Simulation summary

| Crystal | Symmetry | Case | Functional | Calculated lowest direct bandgap [eV] |
|---|---|---|---|---|
| ordered CdSe0.5Te0.5 | I-42d, tetragonal | - | r²SCANh | 1.535 |
| AgYS2 | P3m1, trigonal | - | CAM-B3LYP | 6.138 |
| Sr2TeI2 | P-3m1, trigonal | - | LDA | 3.023 |
| double perovskite TaLa2NaO6 | - | +1% strain applied along the [100] axis | HISS | 6.657 |
| HfSrF6 | Fm-3m, cubic | initially in the Fm-3m phase | DD-r²SCANH | 13.60 |
| In2GaP2As | P3m1 | - | r²SCAN+rVV10 | 0.368 |
| RbKLi2Se2 | P4mm | -1.5% biaxial strain in the (110) plane | DD-RSH-CAM | 4.508 |
| Bi2TaNbO8 | P2 | - | HSEsol+SOC | 3.225 |